First-principles data

With PET-MAD-S 1.6 (machine-learned potential), we obtain for the Cd_In defect in tetragonal SnIn2Ag3 (P4/mmm, #123) (1 of 8 replaced) a substitution energy of -0.09 eV.